Q: What does ωB97M-V/SMD//B3LYP-D4 with no outer waters give for [Pd(C$_5$H$_7$O$_2$)(H$_2$O)$_2$]+ in aqueous media (square planar, singlet, ligand bound by 2 carbonyl O; ligand, in any protonation state: acetylacetonate) (remark: a structure keeps a stray imaginary mode)?
A: The Pd partial atomic charge (IAO) is 1.02 e, the intrinsic atomic orbital charge on the acetylacetonate ligand is -0.36 e, the average IAO charge per water ligand is 0.17 e and the highest IAO charge on any H atom is 0.448 e.